Compound; Symmetry; Case; Functional; Median optical transition energy E_med [eV]
monoclinic Cu4Ge2TeSSe4; Cm; superlattice with a 2 + 2 repeat; HSE06 hybrid DFT; 3.680
monoclinic Sc2InAlN4; Pm; -; r2SCAN meta-GGA; 6.426
tetragonal K2Na2PoTe; P4mm; superlattice with a 1 + 1 repeat; r2SCAN-L; 4.802
orthorhombic Ag2SiSSe2; Cmc21; -; B3PW91; 6.281
tetragonal Ga2S2Te; I41md; -; TASK; 6.735
AgAuO2; P2/m; 1 + 1 superlattice; sX-LDA; 2.728
monoclinic Mg3ZnSe2S2; Pm; superlattice with a 2 + 2 repeat; evGW@r2SCAN; 8.611
orthorhombic PbSe2; Pnnm; -; G0W0+BSE; 3.183